Simulation summary

- Pb2SnTiO6 [#99], (001) biaxial strain, ε_∥ = -4.5%, ε_⊥ = 0: DFT-PBE avg. NN distance r_NN 2.024 angstrom, shortest Ti–neighbor distance in the first coordination shell 1.768 angstrom, maximum distance from Ti to its first-shell neighbors 1.768 angstrom
- Sn5Ge5Si2 [Cm], +3.6% shear strain between [100] and [010]: DFT-PBE avg. NN distance r_NN 2.548 angstrom, shortest Ge–neighbor distance in the first coordination shell 2.455 angstrom, maximum distance from Ge to its first-shell neighbors 2.741 angstrom
- WTe2, atomically thin sheet: DFT-PBEsol avg. NN distance r_NN 2.713 angstrom, z_max − z_min of the atomic positions 3.626 angstrom, unit-cell edge length a 3.496 angstrom, average nearest-neighbor distance at the 3-coordinate Te site 2.713 angstrom
- IrCo5 [#38], (100) biaxial strain, ε_∥ = +2%, ε_⊥ = 0: DFT-PBE avg. NN distance r_NN 2.528 angstrom, shortest Co–neighbor distance in the first coordination shell 2.507 angstrom, maximum distance from Co to its first-shell neighbors 2.694 angstrom
- lacunar spinel V4AlS8 [#216], sheared by +1.12% between the [001] and [110] axes: DFT-PBE avg. NN distance r_NN 2.291 angstrom, shortest S–neighbor distance in the first coordination shell 2.273 angstrom, maximum distance from S to its first-shell neighbors 2.548 angstrom
- HfVO4 [#115]: DFT-PBEsol (remark: doubtful) avg. NN distance r_NN 1.990 angstrom
- GeC [#8], +2.4% [010] uniaxial strain, lateral dimensions fixed: DFT-PBEsol avg. NN distance r_NN 1.861 angstrom, shortest Ge–neighbor distance in the first coordination shell 1.947 angstrom, maximum distance from Ge to its first-shell neighbors 2.556 angstrom
- Cd2SeTe [Pmn21], +6.75% shear strain between [001] and [100]: DFT-r2SCAN avg. NN distance r_NN 2.702 angstrom, shortest Te–neighbor distance in the first coordination shell 2.808 angstrom, maximum distance from Te to its first-shell neighbors 2.834 angstrom
- C2SiN4 [#9], sheared by +1.5% between the [010] and [001] axes: DFT-PBE avg. NN distance r_NN 1.451 angstrom, shortest N–neighbor distance in the first coordination shell 1.302 angstrom, maximum distance from N to its first-shell neighbors 1.579 angstrom
- Sn4S2TeSe [#6], cell parameters taken from Ge4S2TeSe: rVV10 avg. NN distance r_NN 2.691 angstrom, average Sn-site bond length (first coordination sphere) 2.696 angstrom
- GaTaCGe [#156], (0001) biaxial strain, ε_∥ = +2%, ε_⊥ = 0: DFT-PBE avg. NN distance r_NN 2.237 angstrom, shortest Ga–neighbor distance in the first coordination shell 2.025 angstrom, maximum distance from Ga to its first-shell neighbors 2.661 angstrom
- PbHfO3 [#221], cell parameters taken from PbTiO3: DFT-PBEsol avg. NN distance r_NN 2.123 angstrom, average nearest-neighbor distance at the 6-coordinate Hf site 1.961 angstrom
- WRe2S6, atomically thin sheet: DFT-PBE avg. NN distance r_NN 2.385 angstrom, z_max − z_min of the atomic positions 3.263 angstrom, unit-cell edge length a 3.087 angstrom, lattice parameter b 17.26 angstrom, average nearest-neighbor distance at the 6-coordinate Re site 2.404 angstrom
- Fe3NiB4 [#31], (100) biaxial strain, ε_∥ = +2.25%, ε_⊥ = 0: DFT-PBEsol avg. NN distance r_NN 1.963 angstrom, shortest B–neighbor distance in the first coordination shell 1.792 angstrom, maximum distance from B to its first-shell neighbors 1.806 angstrom
- Li12Mn4SO11 [Amm2], +3% biaxial strain in the (010) plane, other dimensions held: DFT-PBEsol (remark: not the ground state) avg. NN distance r_NN 1.912 angstrom, shortest S–neighbor distance in the first coordination shell 2.240 angstrom, maximum distance from S to its first-shell neighbors 2.253 angstrom
- Ag2InGaS4 [#82], sheared by +3.6% between the [001] and [100] axes: DFT-PBE avg. NN distance r_NN 2.400 angstrom, shortest Ga–neighbor distance in the first coordination shell 2.312 angstrom, maximum distance from Ga to its first-shell neighbors 2.325 angstrom
- ScBiAl2O6 [#146], cell parameters taken from ScBiFe2O6: DFT-PBE avg. NN distance r_NN 1.996 angstrom, average Al-site bond length (first coordination sphere) 1.987 angstrom
- PtIr7Ge7Si [#8], cell parameters taken from PtNi7Ge7Si: DFT-PBEsol avg. NN distance r_NN 2.373 angstrom, average nearest-neighbor distance at the 10-coordinate Ir site 2.573 angstrom
- GaAl3O6 [Cm], +2% biaxial strain in the (100) plane, other dimensions held: DFT-PBE avg. NN distance r_NN 1.833 angstrom, shortest Ga–neighbor distance in the first coordination shell 1.975 angstrom, maximum distance from Ga to its first-shell neighbors 2.135 angstrom
- beta-NaFeO2-type MgSiN2, +2.4% [010] uniaxial strain, lateral dimensions fixed: DFT-PBEsol avg. NN distance r_NN 1.839 angstrom, shortest N–neighbor distance in the first coordination shell 1.748 angstrom, maximum distance from N to its first-shell neighbors 1.773 angstrom
- BaSrNb2O6 [#225], (001) biaxial strain, ε_∥ = -2.25%, ε_⊥ = 0: DFT-PBE avg. NN distance r_NN 2.173 angstrom, shortest Nb–neighbor distance in the first coordination shell 1.998 angstrom, maximum distance from Nb to its first-shell neighbors 2.044 angstrom
- MoSeTe [#164], (0001) biaxial strain, ε_∥ = +2.4%, ε_⊥ = 0: rev-vdW-DF2 avg. NN distance r_NN 2.629 angstrom, shortest Se–neighbor distance in the first coordination shell 2.577 angstrom, maximum distance from Se to its first-shell neighbors 2.577 angstrom
- RuIr [#123], (001) biaxial strain, ε_∥ = +2.25%, ε_⊥ = 0: DFT-PBEsol avg. NN distance r_NN 2.717 angstrom, shortest Ru–neighbor distance in the first coordination shell 2.717 angstrom, maximum distance from Ru to its first-shell neighbors 2.744 angstrom
- Li8SiO6 [P63cm], +4.5% shear strain between [11-20] and [1-100]: DFT-PBEsol avg. NN distance r_NN 1.829 angstrom, shortest O–neighbor distance in the first coordination shell 1.641 angstrom, maximum distance from O to its first-shell neighbors 2.034 angstrom